According to r2SCAN, Hf_Si in pentatitanium trisilicide (P6₃/mcm) (rich limits set by the pure elements or spontaneous vacancies, ignoring other compounds) (remark: not checked against measurements) has a dissolution energy of Hf from bulk Hf (Ti-rich) of 1.99 eV and a dissolution energy of Hf from bulk Hf (Si-rich) of 4.16 eV. According to HSE06 on r2SCAN+rVV10 geometries, a bilayer of GaSe-type Ga2SeTe (Te-Ga-Ga-Se from the bottom) on SnSe2 in AbC BaaB stacking (sites lettered from the bottom, anions in capitals, strained to a common lattice) (remark: not checked against measurements) has a valence band edge E_v at the zone centre relative to the vacuum above the top surface of -5.688 eV, a layer 1 character of the valence-band maximum (bottom layer = 1) of 0.00 %, a layer 2 character of the valence-band maximum (bottom layer = 1) of 100 %, an E_CBM at M w.r.t. the vacuum above the top surface of -5.437 eV, a share of the CBM partial charge density in layer 1 from the bottom of 98 % and a share of the CBM partial charge density in layer 2 from the bottom of 2 %. According to transition-state theory on RPBE with r2SCAN+rVV10's prefactor, a single Zr adatom on bare CoSi2(111), ending in a Si-Co-Si trilayer (remark: the same calculation in r2SCAN+rVV10 missed its lab check on barriers) has a single-path hopping rate in the most favourable direction at 25 °C of 2.4e-14 s⁻¹, a single-path hopping rate in the most favourable direction at 100 °C of 4.7e-09 s⁻¹, a single-path hopping rate in the most favourable direction at 250 °C of 0.0050 s⁻¹ and a single-path hopping rate in the most favourable direction at 400 °C of 11 s⁻¹. According to HSE06-D3(BJ)//r2SCAN+rVV10, the ligand transfer O* + BF3 → O-BF2* + F*, which hands F to a top Zr atom (originally bonded to 6 O) on bare monoclinic ZrO2(-111) (1.33 nm² cell) (remark: not checked against measurements) has an E_ads of the reactant prior to reaction (more negative = stronger binding) of -2.37 eV. At the r2SCAN+rVV10 level, an F atom (in F5W; bonded to W; F-W 1.87 Å) of the adsorbed product of the step O-H* + WF6 → O-WF5* + HF on hydroxylated (0001) slab of hexagonal La₂O₃ (OH coverage: 10.0 nm⁻²) (coverage 0.83 per nm²) (remark: one of several forms of this termination; the surface is metastable, as it has a lower form; the product may have lower forms) shows a Δz above the uppermost heavy atom of the adsorbate-free surface of 2.3 Å. According to ωB97X-D3(BJ), the transition state of the gas-phase abstraction Si(CH3)3(N(CH3)2) + O → Si(CH2)(CH3)2(N(CH3)2) + OH (triplet path) has an absolute value of the imaginary frequency of 1452 cm^-1, an overall charge on the first reactant's atoms by Hirshfeld (stockholder) partitioning of 0.14 e and a net spin population on the first reactant fragment of 0.55. According to LAK on r2SCAN geometries, an O atom (bonded to 2 In and 1 Ga; 2.84 Å from the defect) at an O vacancy holding one H (charge +1; as H on metal; the missing O was bonded to 2 In and 2 Ga; nearest metals Ga at 1.9 Å, In at 2.3 Å, Ga at 2.4 Å, In at 2.5 Å and Ga at 3.4 Å) in amorphous In-Ga-O with In:Ga = 3:1 (remark: such values missed their lab check; a learned potential made the glass; the structure isn't a minimum in HSE06; includes a lasting rearrangement of the glass) has a ¹⁷O quadrupole coupling constant (C_Q) of 4.90 MHz. At the r2SCAN+rVV10 on r2SCAN geometries level, an extra Ni atom in amorphous SiO2 with one OH group to six Si (charge 0, mean over cells) (remark: not checked against measurements; the glass is a bond-switching model; a lower path may be missing) shows a migration energy barrier to a distance of 10 Å, referenced to the lowest site of 2.08 eV. At the r2SCAN with a full core hole level, an O atom (neighbours Zn at 2.01 Å (which has 4 O), Zn at 2.06 Å (4 O), In at 2.21 Å (5 O), In at 2.22 Å (5 O)) in a-InGaZnO₄ model prepared by cooling at 270 K/ps (defect-free, quenched sample 8, 1 eV broadening, energy scale calibrated to ZnO's measured peak) (remark: not checked against measurements; a learned potential made the glass) shows an oxygen K-edge photoabsorption cross section at peak 1 of 3 of 1.34 Mb, a X-ray absorption cross-section σ at the 2nd of 3 O K-edge peaks of 0.59 Mb and an O K-edge NEXAFS cross section at the 3rd of 3 maxima of 0.49 Mb. According to RPBE//rev-vdW-DF2, the step H₂O* → OH* + H* on p-cymene-precovered Ru(101̄5) (0.6 p-cymene/nm²) (1.69 nm² cell, cymene: p-cymene) (remark: the search may have missed a lower arrangement of the layer; the clean surface's cell may differ in width) has a transition-state energy relative to that on the clean surface, both referenced to the gas phase of 0.34 eV. According to ωB97M-V/SMD//B3LYP-D4, the aqueous oxidation of the Si-H bond of Si-H on the dimer of a nine-atom cage cut from Si(100) and capped with H (a cluster model of silicon) by H2SO5 (3 further explicit waters, etchant at 1 mol/L, its parts already together, one-step oxidation) (remark: this method missed its lab check) has an electronic energy of the reactant complex relative to the isolated reactants of -23.3 kJ/mol and an E_el(product complex) − E_el(separated reactants) of -456.2 kJ/mol. According to harmonic transition-state theory on r2SCAN+rVV10//rev-vdW-DF2, the reaction (CH3)2NNH2* → CH3N(CH2)NH2* + H* on Mo(110) precovered with 2.7 CH2CHCH2 per nm² (1.12 nm² cell) (remark: the same calculation in rev-vdW-DF2 missed its lab check on clean surfaces' barriers; may be too fast, as any rise to the separated fragments isn't counted) has a log10 k_fwd (s⁻¹) at 200 °C of 9.0, a log10 k_fwd (s⁻¹) at 300 °C of 9.5 and a log10 k_fwd (s⁻¹) at 400 °C of 9.8. According to RPBE on r2SCAN geometries, Si_Sc in ScAl (Pm3̄m) (rich limits set by the pure elements or spontaneous vacancies, ignoring other compounds) (remark: not checked against measurements; may not be converged with the cell's size) has a dissolution energy of Si from bulk Si (Sc-rich) of 1.29 eV and a dissolution energy of Si from bulk Si (Al-rich) of 0.42 eV. At the PBEsol on HSE06 geometries level, the O_N-Zn_Al associate in aluminium nitride (charge +1, spin 1/2, about Cs symmetry, nucleus: Zn with 3 N at 1.92 to 2.13 Å and 1 O at 2.15 Å, part of the defect, 2.13 Å from the atom with the most spin) (remark: the isotropic part lacks core polarization) shows an isotropic hyperfine coupling constant of ⁶⁷Zn of -24.4 MHz and a ⁶⁷Zn anisotropic hyperfine constant b (A∥ = a + 2b) of 7.06 MHz. According to HSE06, a regular Al-O bond near the interface of Al2O3 on As-terminated GaAs(001) (2.7 Å into the amorphous Al2O3 from interface 1, the upper As-terminated (001) face of GaAs against Al2O3, total charge 0, reaction: Al-O + H2 → Al-H + H-O) (remark: one path at one site in one model; the bonds that change differ from those named; not checked against measurements) has an energy of the reaction-path starting point relative to the neutral site and H₂ at infinite separation of 0.36 eV, an E_TS relative to neutral site + H₂(g) of 1.29 eV and an energy of the reaction-path end point relative to the neutral site and H₂ at infinite separation of 0.54 eV. At the PBEsol on r2SCAN geometries level, Crᵢ in hafnium metal (P6₃/mmc) shows a Cr site moment, m(Cr) of 0 μB. At the r2SCAN with a full core hole level, an O atom (neighbours Ga at 1.84 Å (which has 4 O), Ga at 1.88 Å (3 O), Zn at 1.94 Å (4 O); 2.94 Å from the defect) at an O vacancy (charge 0; the missing O was bonded to 3 Ga; nearest metals Ga at 1.4 Å, Ga at 1.9 Å, Ga at 2.7 Å, Zn at 3.2 Å and Ga at 3.5 Å) in amorphous Ga-Zn oxide (Ga:Zn = 2:1) (1 eV broadening, energy scale calibrated to ZnO's measured peak) (remark: such values missed their lab check; a learned potential made the glass) shows an O K-edge absorption threshold (taken at a cross-section of 0.25 Mb) of 532.41 eV, a center of gravity of the O K-edge absorption from 528 to 548 eV of 538.92 eV, an oxygen K-edge absorption peak energy (1st of 2 peaks) of 537.5 eV and a photon energy of O K-edge absorption peak 2 of 2 of 545.3 eV. At the r2SCAN level, the N_O-Ta_Hf associate in monoclinic hafnium(IV) oxide (P2₁/c) (on the O site with 3 Hf neighbours at a mean 2.08 Å, net spin 1 μB at charge +3 and 0 μB at charge +2, in a metastable form at charge +3) (remark: one charge is never the lowest (negative U); the pair isn't bound at some charges; the host also self-traps holes; from an extrapolated curve; such barriers missed their lab check, and real ones can be far lower) shows a classical hole capture barrier at charge +2 from the configuration coordinate diagram of 0.06 eV and a ΔE_b for h⁺ capture (Marcus), initial charge state +2 of 0.07 eV. At the RPBE ΔSCF on r2SCAN+rVV10 geometries level, a C atom (bonded to 3 H and N; one of 4 alike) of intact adsorbed Zr(NEtMe)4 on bare Ir(111) surface (coverage 0.63 per nm²) (remark: not checked against measurements) shows a core-level C 1s binding-energy shift (relative to C bonded to 3 H and N in gaseous Zr(NEtMe)4, a mean over 4 such atoms, after adding the adsorbate-free surface's work function) of -0.77 eV. At the transition-state theory on rev-vdW-DF2//r2SCAN+rVV10 level, the etch step (*Si)(*SiH)2Si• + C2F6(g) → (*Si)(*SiH)2SiF + CF3(CF2)(g) (the dangling bond taking F from C2F6) on slab of Si(110) whose top-layer atoms are each capped with one H (1.25 nm² cell) (remark: r2SCAN+rVV10 missed its lab check on barriers; semilocal DFT tends to lower or remove radicals' barriers) shows a log10 reaction rate (s⁻¹ per free site, from gas, 1 Torr, 25 °C) of -9.9, a log10 reaction rate (s⁻¹ per free site, from gas, 1 Torr, 250 °C) of -4.6, a log10 reaction rate (s⁻¹ per free site, from gas, 1 Torr, 600 °C) of -1.6, a log10 of the rate constant in s⁻¹ for reaction from the adsorbed state at 25 °C of -1.0 and a log10 of the rate constant in s⁻¹ for reaction from the adsorbed state at 250 °C of 5.0. At the r2SCAN level, a Zn atom (bonded to 4 O; to 5 O without the defect; 3.89 Å from the defect) at an O vacancy (charge +2; the missing O was bonded to 1 Ga and 3 Zn; nearest metals Ga at 2.1 Å, Zn at 2.3 Å, Zn at 2.4 Å, Zn at 2.5 Å and Zn at 3.2 Å) in amorphous Ga-Zn-O with Ga:Zn = 1:2 (remark: such values missed their lab check; a learned potential made the glass) shows a ⁶⁷Zn NQCC (C_Q) of -21.0 MHz and a quadrupole asymmetry parameter η of 0.42. According to r2SCAN+rVV10, a 4-atom Ni cluster on bare RuO2(110) (lowest form found, unreacted with the surface) (remark: this method missed its lab check; rests on an intact structure that is metastable against reacting with the surface; the slab's magnetism may be an artefact) has an E_(N−1) + E_1 − E_N (adsorbed clusters and isolated adatom) of 0.73 eV and an E_frag (2 + 2 atoms, fragments adsorbed) of 0.84 eV. According to LAK on r2SCAN geometries, an O vacancy holding one H (charge 0; as H on metal; the missing O was bonded to 2 In and 2 Ga; nearest metals Ga at 1.8 Å, In at 2.0 Å, In at 2.3 Å, Ga at 2.5 Å and Ga at 3.7 Å) in amorphous In-Ga-O with In:Ga = 1:2 (remark: not checked against measurements; a learned potential made the glass; it may ionize in a larger cell; this form is never the stable one in HSE06) has a second-moment width √M_2 of the full In, Ga and H ESR hyperfine envelope of 161.5 mT, a standard deviation of the full EPR spectrum due to In, Ga and H hyperfine splittings excluding the largest-contributing nucleus of 27.0 mT and a normalized participation ratio of the spin density (~180-atom cell) of 0.022. According to HISS, Te_O in c-diindium trioxide (net spin 0 μB at charge +4 and 1 μB at charge +3) (remark: it has rearranged away from the named sites; one charge is never the lowest (negative U); from an extrapolated curve; such barriers missed their lab check, and real ones can be far lower) has a classical electron capture barrier at charge +4 from the configuration coordinate diagram of 0.03 eV and a non-radiative electron-capture barrier by Marcus theory, starting from charge state +4 of 0.03 eV.